Simulation summary

CoIrNiSi6 [P3m1] / SCAN (remark: doubtful: it includes the strain energy of another functional's geometry) / formation enthalpy -0.47 eV atom⁻¹